isolated neutral Na–Cs atom pair, state: lowest found, energy reference: free atoms; scalar-relativistic ωB97M-V (remark: not checked against measurements); interaction energy (2 Å apart) 4.150 eV; interaction energy (2.2 Å apart) 2.190 eV; interaction energy (2.4 Å apart) 1.101 eV; interaction energy (2.6 Å apart) 0.439 eV; interaction energy (2.8 Å apart) -0.001 eV; interaction energy (3 Å apart) -0.302 eV
isolated neutral Se–Lu atom pair, state: lowest found, energy reference: free atoms; scalar-relativistic CCSD(T) (remark: not checked against measurements; less sure, as one determinant describes the pair poorly); interaction energy (1.3 Å apart) 51.62 eV
isolated neutral Sr–Ag atom pair, state: lowest found, energy reference: free atoms; scalar-relativistic Hartree-Fock (remark: not checked against measurements); interaction energy (1.3 Å apart) 57.19 eV; interaction energy (1.4 Å apart) 38.80 eV; interaction energy (1.5 Å apart) 26.61 eV; interaction energy (1.6 Å apart) 18.46 eV; interaction energy (1.8 Å apart) 9.215 eV; interaction energy (2 Å apart) 4.751 eV
isolated neutral Ne–W atom pair, state: lowest found, energy reference: free atoms; scalar-relativistic CCSD(T) (remark: not checked against measurements; lacks spin-orbit coupling, which matters here); interaction energy (1.4 Å apart) 13.66 eV; interaction energy (1.5 Å apart) 8.618 eV; interaction energy (1.6 Å apart) 5.481 eV; interaction energy (1.8 Å apart) 2.389 eV; interaction energy (2 Å apart) 1.267 eV; interaction energy (2.2 Å apart) 0.833 eV
isolated neutral Sc–Y atom pair, state: lowest found, energy reference: free atoms; scalar-relativistic Hartree-Fock (remark: not checked against measurements); interaction energy (0.25 Å apart) 8728.9 eV; interaction energy (0.3 Å apart) 5756.7 eV; interaction energy (0.35 Å apart) 4005.4 eV; interaction energy (0.4 Å apart) 2753.9 eV; interaction energy (0.45 Å apart) 1957.4 eV; interaction energy (0.5 Å apart) 1440.2 eV
isolated neutral Mg–Cs atom pair, state: lowest found, energy reference: free atoms; scalar-relativistic CCSD(T) (remark: not checked against measurements); interaction energy (0.5 Å apart) 1248.3 eV; interaction energy (0.6 Å apart) 745.7 eV; interaction energy (0.7 Å apart) 460.6 eV; interaction energy (0.8 Å apart) 287.5 eV; interaction energy (0.9 Å apart) 185.9 eV; interaction energy (1 Å apart) 125.9 eV
isolated neutral Ca–Ni atom pair, state: lowest found, energy reference: free atoms; scalar-relativistic PBE0 (remark: not checked against measurements); interaction energy (1.8 Å apart) -0.208 eV; interaction energy (2 Å apart) -0.699 eV
isolated neutral Mo–Rh atom pair, state: lowest found, energy reference: free atoms; scalar-relativistic r²SCAN (remark: not checked against measurements); interaction energy (0.3 Å apart) 11118.9 eV; interaction energy (0.35 Å apart) 7624.8 eV; interaction energy (0.4 Å apart) 5312.1 eV; interaction energy (0.45 Å apart) 3741.8 eV; interaction energy (0.5 Å apart) 2724.1 eV; interaction energy (0.6 Å apart) 1550.2 eV
isolated neutral Li–N atom pair, state: lowest found, energy reference: free atoms; scalar-relativistic CCSD(T) (remark: not checked against measurements); interaction energy (0.6 Å apart) 35.85 eV; interaction energy (0.7 Å apart) 23.03 eV; interaction energy (0.8 Å apart) 15.50 eV; interaction energy (0.9 Å apart) 10.45 eV; interaction energy (1 Å apart) 6.894 eV; interaction energy (1.1 Å apart) 4.440 eV
an isolated pair of neutral Ga and Pb atoms, lowest electronic state found, relative to the separate atoms; scalar-relativistic PBE0 (remark: not checked against measurements; lacks spin-orbit coupling, which matters here); interaction energy (1.1 Å apart) 134.0 eV; interaction energy (1.2 Å apart) 84.68 eV; interaction energy (1.3 Å apart) 54.06 eV; interaction energy (1.4 Å apart) 34.70 eV; interaction energy (1.5 Å apart) 22.25 eV; interaction energy (1.6 Å apart) 14.12 eV
isolated neutral H–Ca atom pair, state: lowest found, energy reference: free atoms; scalar-relativistic ωB97M-V (remark: not checked against measurements); interaction energy (0.6 Å apart) 42.42 eV; interaction energy (0.7 Å apart) 26.61 eV; interaction energy (0.8 Å apart) 17.49 eV; interaction energy (0.9 Å apart) 11.70 eV; interaction energy (1 Å apart) 7.776 eV; interaction energy (1.1 Å apart) 4.967 eV
isolated neutral Ge–Tl atom pair, state: lowest found, energy reference: free atoms; scalar-relativistic r²SCAN (remark: not checked against measurements); interaction energy (0.35 Å apart) 8949.8 eV; interaction energy (0.4 Å apart) 6165.6 eV; interaction energy (0.45 Å apart) 4361.0 eV; interaction energy (0.5 Å apart) 3115.8 eV; interaction energy (0.6 Å apart) 1644.6 eV; interaction energy (0.7 Å apart) 935.0 eV
isolated neutral Li–Hg atom pair, state: lowest found, energy reference: free atoms; scalar-relativistic CCSD(T) (remark: not checked against measurements); interaction energy (0.3 Å apart) 1582.0 eV; interaction energy (0.35 Å apart) 1088.6 eV; interaction energy (0.4 Å apart) 767.5 eV; interaction energy (0.45 Å apart) 553.6 eV; interaction energy (0.5 Å apart) 408.5 eV; interaction energy (0.6 Å apart) 236.7 eV
an isolated pair of neutral Si and Sb atoms, lowest electronic state found, relative to the separate atoms; scalar-relativistic PBE0 (remark: not checked against measurements); interaction energy (0.25 Å apart) 7647.5 eV; interaction energy (0.3 Å apart) 5099.5 eV; interaction energy (0.35 Å apart) 3539.3 eV; interaction energy (0.45 Å apart) 1801.0 eV; interaction energy (0.5 Å apart) 1334.2 eV; interaction energy (0.6 Å apart) 787.2 eV
isolated neutral Ca–In atom pair, state: lowest found, energy reference: free atoms; scalar-relativistic PBE0 (remark: not checked against measurements); interaction energy (2 Å apart) 4.297 eV; interaction energy (2.2 Å apart) 1.957 eV; interaction energy (2.4 Å apart) 0.720 eV; interaction energy (2.6 Å apart) 0.134 eV; interaction energy (2.8 Å apart) -0.306 eV
isolated neutral Ne–Ru atom pair, state: lowest found, energy reference: free atoms; scalar-relativistic Hartree-Fock (remark: not checked against measurements); interaction energy (3 Å apart) 0.113 eV
an isolated pair of neutral Cr and Rh atoms, lowest electronic state found, relative to the separate atoms; scalar-relativistic CCSD(T) (remark: not checked against measurements); interaction energy (0.7 Å apart) 537.9 eV; interaction energy (0.8 Å apart) 302.8 eV; interaction energy (0.9 Å apart) 176.9 eV; interaction energy (1 Å apart) 105.2 eV; interaction energy (1.1 Å apart) 62.26 eV; interaction energy (1.2 Å apart) 35.91 eV
an isolated pair of neutral H and In atoms, lowest electronic state found, relative to the separate atoms; scalar-relativistic PBE0 (remark: not checked against measurements); interaction energy (0.6 Å apart) 64.55 eV; interaction energy (0.7 Å apart) 38.84 eV; interaction energy (0.8 Å apart) 24.03 eV; interaction energy (0.9 Å apart) 14.68 eV; interaction energy (1 Å apart) 8.584 eV; interaction energy (1.1 Å apart) 4.529 eV
isolated neutral Ni–Os atom pair, state: lowest found, energy reference: free atoms; scalar-relativistic CCSD(T) (remark: not checked against measurements; lacks spin-orbit coupling, which matters here); interaction energy (1 Å apart) 142.4 eV; interaction energy (1.1 Å apart) 85.25 eV; interaction energy (1.2 Å apart) 51.10 eV; interaction energy (1.3 Å apart) 30.48 eV; interaction energy (1.4 Å apart) 17.95 eV; interaction energy (1.5 Å apart) 10.34 eV
isolated neutral Be–Zn atom pair, state: lowest found, energy reference: free atoms; scalar-relativistic LDA (remark: not checked against measurements); interaction energy (2.4 Å apart) -0.311 eV
isolated neutral Ne–Ba atom pair, state: lowest found, energy reference: free atoms; scalar-relativistic ωB97M-V (remark: not checked against measurements); interaction energy (1.2 Å apart) 41.70 eV; interaction energy (1.3 Å apart) 29.11 eV; interaction energy (1.4 Å apart) 20.58 eV; interaction energy (1.5 Å apart) 14.57 eV; interaction energy (1.6 Å apart) 10.25 eV; interaction energy (1.8 Å apart) 4.958 eV
isolated neutral He–Ga atom pair, state: lowest found, energy reference: free atoms; scalar-relativistic ωB97M-V (remark: not checked against measurements); interaction energy (0.7 Å apart) 52.63 eV; interaction energy (0.8 Å apart) 32.59 eV; interaction energy (0.9 Å apart) 20.49 eV; interaction energy (1 Å apart) 13.15 eV; interaction energy (1.1 Å apart) 8.645 eV; interaction energy (1.2 Å apart) 5.834 eV
isolated neutral C–Ca atom pair, state: lowest found, energy reference: free atoms; scalar-relativistic Hartree-Fock (remark: not checked against measurements); interaction energy (1.4 Å apart) 6.629 eV; interaction energy (1.5 Å apart) 5.049 eV; interaction energy (1.6 Å apart) 3.218 eV; interaction energy (1.8 Å apart) 0.166 eV; interaction energy (2 Å apart) -1.370 eV
an isolated pair of neutral Rh and Te atoms, lowest electronic state found, relative to the separate atoms; scalar-relativistic Hartree-Fock (remark: not checked against measurements); interaction energy (1.4 Å apart) 48.37 eV; interaction energy (1.5 Å apart) 31.28 eV; interaction energy (1.6 Å apart) 20.22 eV; interaction energy (1.8 Å apart) 7.944 eV; interaction energy (2 Å apart) 2.603 eV; interaction energy (2.2 Å apart) 0.324 eV